DFT results

tetragonal NiPd5Hg4 (space group P4/mmm); r2SCAN+DMFT at 600 K with a fixed double counting; magnetic ions' share of the states at the poorer edge of the gap by DMFT, taken as 0 if there is no gap or a wide band sets it: 0.00 %
β-zinc molybdenum oxide; r²SCAN; shear modulus: 38 GPa; Young's modulus: 104 GPa